DFT results

gas-phase electron-impact dissociative ionization e + TaI4 → TaI3⁺ + I + 2e; ωB97M-V//ωB97X-D3(BJ) (remark: not checked against measurements; includes a large, rough spin-orbit shift); thermochemical threshold Eth(0 K) 10.12 eV
zinc-blende silicon carbide, rhenium replacing carbon (Re_C); r²SCAN with HSE06 band edges; no-phonon line energy for electron trapping by the defect in charge state +2 1.35 eV; reorganization energy for electron capture by the q = +2 defect 0.27 eV; mean energy of the phonons coupled to electron capture by a center of charge +2 76 meV; lower bound on the Huang–Rhys factor S for electron capture in charge state +2 3.6; classical activation energy for non-radiative electron capture by a centre of charge +2 1.05 eV; PL FWHM (300 K, electron capture, initial charge +2) 0.36 eV
gaseous SiH2(SMe), name: dihydrido(methanethiolato)silicon; ωB97M-V//ωB97X-D3(BJ); contribution of silicon 3p atomic orbitals to the molecular orbital that loses an electron on vertical ionization 55 %; contribution of sulfur 3p atomic orbitals to the molecular orbital that loses an electron on vertical ionization 24 %; contribution of silicon 3s atomic orbitals to the molecular orbital that loses an electron on vertical ionization 11 %; contribution of hydrogen 1s atomic orbitals to the molecular orbital that loses an electron on vertical ionization 8 %; root-mean-square orbital radius r_rms of the electron removed by vertical ionization 1.8 Å
reaction CuCl(NH3)(g) + e⁻ → Cu(NH3)(g) + Cl⁻(g); B2GP-PLYP-D3(BJ)//ωB97X-D3(BJ) (remark: not checked against measurements); thermochemical threshold Eth(0 K) 1.48 eV
loss of one Cl atom from adsorbed MoCl4 to the Mo(110) surface, leaving MoCl3* and Cl*, at a C2H5 precoverage of 3.6 per nm², surface cell area 1.12 nm²; harmonic transition-state theory on r²SCAN+rVV10//rev-vdW-DF2 (remark: the same calculation in rev-vdW-DF2 missed its lab check on clean surfaces' barriers; may be too fast, as any rise to the separated fragments isn't counted; further bonds break past the saddle); decadic logarithm of the reactive sticking coefficient at 300 °C in the absence of blocking by the layer 0.0
LiRhGa2 in Fm-3m; r²SCAN + Boltzmann transport with electron-phonon scattering (remark: this method missed its lab check on Hall coefficients for a constant mean free path); ordinary RH at 295 K (low-field limit, negative if electron-like) 0.917 ×10⁻¹⁰ m³/C; 295 K carrier Hall mobility (phonon scattering only) 5.5 cm² V⁻¹ s⁻¹
splitting of adsorbed MoCl5 into adsorbed MoCl4 and one chlorine adatom on the silicon-terminated (10-11) plane of hexagonal MoSi2; rev-vdW-DF2 (remark: this method missed its lab check; the surface itself rearranges; it probably has a faster way to split); activation energy from the adsorbed reactant 0.26 eV; Ea,app (from the gas-phase reactant) -2.80 eV
gas-phase reaction Al(CH3CH(CH2)CH3)3 → AlH(CH3CH(CH2)CH3)2 + CH3C(CH2)CH3; r²SCAN-D4//PBE0-D3(BJ) (remark: the same calculation in ωB97M-V missed its lab check); enthalpy of reaction at 298 K 107.5 kJ mol⁻¹